interstitial Ag near the interface of amorphous Al2O3 on amorphous InGa3Zn2O8, 1.5 Å into the amorphous InGa3Zn2O8 from interface 2, bonded to 4 O at charge +3, bonded to 3 O + 1 Zn at charge +1 by TASK (remark: one site in one model; shallow levels aren't counted; includes a wider rearrangement of the stack) → Fermi-level-independent charge state in the band gap of amorphous InGa3Zn2O8 1 e